Within r2SCAN+rVV10, the rubidium gold sulfide RbAuS3 (space group C2/c, No. 15) is found to have a cell volume per atom of 26.2 A^3/atom.
NbRhPb (space group F-43m) was studied in DFT-r2SCAN, where its net spin moment equals 0.00 μB/atom.
intermetallic MoNi6Rh2 (space group P-31m, No. 162) was studied in DFT-PBE, where its site magnetic moment (max.) equals 0.13 μB, its saturation magnetic polarisation Js equals 0.09 T, its magnitude of the spin polarisation P at the Fermi energy equals 13 % and its min(E_non-FM) − EFM equals 0.2 meV per magnetic atom.
the molybdenum rhenium chloride MoReCl7 (space group C2/m, No. 12) was studied in r2SCAN+rVV10, where its E_f equals -1.05 eV/atom.
the lanthanum gold oxide LaAu3O3 (space group R-3c, No. 167) was studied in DFT-r2SCAN, where its E_f equals -1.33 eV/atom.
HoFeBS (space group P4/nmm, No. 129) (spin-paired calculation) was studied in DFT-PBE, where its E_f equals -1.02 eV/atom.
Within DFT-r2SCAN, Ag2Fe4Se2S5 (space group C2) is found to have an E_f of -0.41 eV/atom.
the niobium cobalt nitride Nb3Co3N (space group Fd-3m, No. 227) was studied in DFT-PBEsol, where its E_f equals -0.56 eV/atom.
KAs2Te (space group P21/m, No. 11) was studied in r2SCANh, where its E_f equals -0.54 eV/atom.
Within r2SCAN+rVV10, K4I3Br (space group Pm-3m) is found to have an E_f of -1.75 eV/atom.
Within r2SCAN+U, the cadmium nickel fluoride CdNiF4 (space group P2/c, No. 13) is found to have a net spin moment of 0.00 μB/atom.
Within an optimally tuned hybrid with spin-orbit coupling, the potassium yttrium copper sulfide KY2CuS4 (space group Cmcm, No. 63) is found to have a calculated bandgap energy of 2.57 eV.
MnAs2O6 (space group P-31m, No. 162) was studied in spin-polarised G₀W₀@r2SCAN (with PBEsol+U's spin-orbit coupling added), where its energy separation between spin-up and spin-down conduction band minima from single-shot GW on r2SCAN with SOC equals 0.00 eV, its G0W0 quasiparticle band gap including spin-orbit coupling (r2SCAN starting point) equals 4.24 eV and its energy of the lowest unoccupied d level above the conduction band minimum (G0W0 on r2SCAN, with SOC) equals 2.05 eV.
the rubidium lithium lutetium fluoride Rb2LiLuF6 (space group Fm-3m, No. 225) was studied in DFT-HSE06, where its calculated direct band gap equals 9.20 eV.
the iron scandium sulfide FeSc2S4 (space group Fd-3m, No. 227) was studied in DFT-r2SCAN, where its site magnetic moment (max.) equals 3.34 μB and its saturation magnetic polarisation Js equals 0.00 T.
In experiments on NaVO3 (Pnma), the density is 2.92 g/cm³ (β, metamunirite, calculated from unit cell, X-ray). Within DFT-PBE, NaVO3 (sodium vanadium trioxide) (space group Pnma, No. 62) is found to have a density ρ of 2.65 g/cm^3, a decomposition energy ΔEd (compound minus competing phases) of 27 meV/atom and an E_coh of 5.47 eV/atom.
the zinc manganese telluride Zn3MnTe4 (space group P-43m, No. 215) was studied in DFT-HSE06, where its calculated direct band gap equals 2.40 eV.
intermetallic FeCo2Be (space group P4/mmm, No. 123) was studied in DFT-r2SCAN, where its cell volume per atom equals 10.2 A^3/atom.
Mo4As2S11 (space group P3, No. 143) was studied in r2SCAN+rVV10, where its cell volume per atom equals 22.1 A^3/atom.
Within DFT-r2SCAN, the potassium scandium oxide KScO2 (space group Fd-3m, No. 227) is found to have an E_f of -2.90 eV/atom.
the palladium cadmium arsenide Pd2CdAs (space group Cmcm, No. 63) was studied in DFT-r2SCAN, where its net spin moment equals 0.00 μB/atom.
Within an optimally tuned hybrid (PBE-based), Al2HfS4 (space group P-3m1) is found to have a tuned short-range exact-exchange mixing parameter of 33.5 % and a spread of the Wannier function used for tuning of 2.18 Å².
the gold rhenium chloride Au2ReCl6 (space group I4/m, No. 87) was studied in r2SCAN+rVV10, where its cell volume per atom equals 25.7 A^3/atom.
Within DFT-r2SCAN, GeSi4O10 (space group P4/mcc) is found to have a net spin moment of 0.00 μB/atom.